Simulation summary

formula, system, theory, remark, result
isolated As⁰–In⁰ atom pair, "As → In (at rest), vs. E_lab, classical scattering on the repulsive part of V(r), lowest state found", scalar-relativistic r2SCAN, not checked against measurements, nuclear stopping cross-section Sn(E) at E = 165 eV 358 eV Å²; nuclear stopping cross-section Sn(E) at E = 496 eV 696 eV Å²; nuclear stopping cross-section Sn(E) at E = 1653 eV 1310 eV Å²; nuclear stopping cross-section Sn(E) at E = 4958 eV 2050 eV Å²
"4-atom Co cluster on clean Si(100), p(2×2) asymmetric-dimer reconstruction", "adsorption only, no surface reaction", HSE06+D3(BJ)//r2SCAN+rVV10, the same calculation in r2SCAN+rVV10 missed its lab check; an atom lies within the surface; may include a change of the surface itself; rests on an intact structure that is metastable against reacting with the surface; the program warned about an electronic state; its magnetic state differs between methods; the flat form isn't level, energy of the heaped or upright form less the flat-lying form 0.50 eV
gas-phase reaction BiEt2 → BiEt + Et, -, CCSD(T)//PBE0-D3(BJ), not checked against measurements, ΔH_diss(298 K) of the bond 156.3 kJ mol⁻¹
"silicon dangling bond with two N neighbors and one O neighbor, near the interface between Si(001) and Si4O5N2", "1.9 Å into the amorphous Si4O5N2 from interface 1, total charge 0, reaction: Si-H + H′2 → Si-H′ + HH′", HSE06 + transition-state theory with a kT/h prefactor, one path at one site in one model; not checked against measurements, "lg(kf/s⁻¹), ZPE-corrected, at 125 °C -22.8; lg(kf/s⁻¹), ZPE-corrected, at 400 °C -8.0; log10 kr (s⁻¹, ZPE-corrected, T = 125 °C) -23.4; log10 kr (s⁻¹, ZPE-corrected, T = 400 °C) -8.3"
"aqueous conversion of [FeF3(H2O)3] (octahedral, sextet) to [FeF3(H2O)2] (trigonal bipyramidal, sextet)", balanced with H2O(l), ωB97M-V/SMD//B3LYP-D4 with no outer waters, not checked against measurements, Gibbs energy change under standard-state conditions at 25 °C 9.1 kJ mol⁻¹
MnP-type NiSi(010) / hcp Ti(0001) junction, "stacking from bottom to top, 1:4 coincidence cell, strain ≤ 2.7%, close-packed rows rotated by 13° from one crystal to the next", LAK + Landauer transport, the same calculation in r2SCAN missed its lab check on sharp joins of pure metals; an idealized interface; a lower structure may exist, specific resistance 6.54 fΩ m²; ⟨R⟩ for electrons incident from the bottom NiSi 79.1 %; mean reflection coefficient for electrons arriving from the top Ti layer 81.3 %; Landauer conductance per unit area 0.1225 ×10¹⁵ S/m²
β-Si3N4(0001) terminated with 6.0 NH2/nm² and 6.0 NH/nm², "etch step F2(g) → 2 F (near the surface, with no covalent bond to it), with none of the surface's bonds parted (the first reaction of F2 near the Si-N back bond of (*N)2SiF2; once the site has reacted with 1 HF; the site also has a dative bond to *NH2), in-plane supercell area: 1.50 nm2", HSE06-D3(BJ)//r2SCAN+rVV10, not checked against measurements; its electronic state is in doubt, ΔE from the separated reactants to the product -0.62 eV
bare (100) face of TiN vs. amorphous SiO2 with 4.1 OH per nm², "initial uptake of Mo(C6H6)2 after the inhibitor (dimethylamino)trimethylsilane (100 Pa; a full layer wherever it stays), gas-phase precursor at a pressure of 10 Pa", transition-state theory on r2SCAN+rVV10 (no better than guessing on published processes), "this method missed its lab check on sticking probabilities; first steps on ideal surfaces, not a film's selectivity; one patch of a glass that a learned potential made; the limits are for a further step that takes 1 s or no time; the slab has a lower form; this approach missed its lab check on selectivity; uptake on SiO2 is rough", lower bound of log10 of the TiN(100)-to-SiO2 uptake-rate ratio at 150 °C 30.4; lower bound of log10 of the TiN(100)-to-SiO2 uptake-rate ratio at 250 °C 24.7; upper bound of the log10 uptake-rate ratio of TiN(100) to SiO2 at 150 °C 31.5; upper bound of the log10 uptake-rate ratio of TiN(100) to SiO2 at 250 °C 28.2